r²SCAN gives Ti₂NbMo₃ (space group Cmmm) an interband ε2 (0.5 eV) of 111, an interband ε2 (0.75 eV) of 48, an interband ε2 (1 eV) of 30, an interband ε2 (1.25 eV) of 31, an interband ε2 (1.5 eV) of 17 and an interband ε2 (2 eV) of 18.
r²SCAN predicts that La₃Zn₁₁ (space group Immm) has an interband ε2 (0.5 eV) of 88, an interband ε2 (0.75 eV) of 60, an interband ε2 (1 eV) of 45, an interband ε2 (1.25 eV) of 35, an interband ε2 (1.5 eV) of 31 and an interband ε2 (2 eV) of 27.
r²SCAN gives IrIn2Sn (space group Cmcm) an interband ε2 (0.5 eV) of 26, an interband ε2 (0.75 eV) of 37, an interband ε2 (1 eV) of 52, an interband ε2 (1.25 eV) of 37, an interband ε2 (1.5 eV) of 31 and an interband ε2 (2 eV) of 25.
r²SCAN gives IrPt₃B₂ (space group C2/m) an interband ε2 (3 eV) of 13 and an interband ε2 (5 eV) of 9.2.
r²SCAN+rVV10 gives Y4SiTeSe2 (space group P2/m) an interband ε2 (3 eV) of 6.1 and an interband ε2 (5 eV) of 8.4.
r²SCAN gives Y₂Ni₂Ir (space group C2/c) an interband ε2 (3 eV) of 14 and an interband ε2 (5 eV) of 7.5.
r²SCAN+rVV10 gives CuGaTiTe₃ (space group P2₁/m) an interband ε2 (3 eV) of 14 and an interband ε2 (5 eV) of 9.4.
r²SCAN predicts that BaCu₂Al₃ (space group Cmcm) has an interband ε2 (3 eV) of 18 and an interband ε2 (5 eV) of 5.7.
r²SCAN predicts that Y₅Pd₆ (space group Cmmm) has an interband ε2 (0.5 eV) of 51, an interband ε2 (0.75 eV) of 36, an interband ε2 (1 eV) of 26, an interband ε2 (1.25 eV) of 22, an interband ε2 (1.5 eV) of 18 and an interband ε2 (2 eV) of 16.
r²SCAN gives CdPd₂PtO₆ (space group Cmmm) an interband ε2 (0.5 eV) of 8.5, an interband ε2 (0.75 eV) of 10, an interband ε2 (1 eV) of 3.3, an interband ε2 (1.25 eV) of 17, an interband ε2 (1.5 eV) of 13 and an interband ε2 (2 eV) of 16.
r²SCAN predicts that AgAu₅ (space group Cmmm) has an interband ε2 (0.5 eV) of 44, an interband ε2 (0.75 eV) of 11, an interband ε2 (1 eV) of 4.8, an interband ε2 (1.25 eV) of 2.6, an interband ε2 (1.5 eV) of 1.5 and an interband ε2 (2 eV) of 0.86.
r²SCAN predicts that CaPtZn₂Ge (space group Imm2) has an interband ε2 (3 eV) of 7.6 and an interband ε2 (5 eV) of 6.9.